Simulation summary

Crystal; System; Method; QTAIM charge of the Zn atom [e]; Σq_Bader over the ligands [e]; Zn atom outward displacement [Å]; d_min(Zn–surface) [Å]; no. of Zn-surface bonds left
clean wurtzite ZnO(10-10) surface; top Zn atom (originally bonded to 3 O) carrying 1 OiPr (the surface has 1 H on its O atoms), surface unit cell of 1.34 nm²; r2SCAN+rVV10; 1.31; -0.64; 0.42; 1.91; 3